Simulation summary

Ga2I3 (P21/c) was studied in r2SCAN+rVV10, where its single-crystal elastic constant C11 equals 22.7 GPa, its single-crystal elastic constant C12 equals 9.0 GPa, its single-crystal elastic constant C13 equals 6.3 GPa, its single-crystal elastic constant C22 equals 20.4 GPa, its single-crystal elastic constant C23 equals 10.1 GPa and its single-crystal elastic constant C33 equals 18.9 GPa.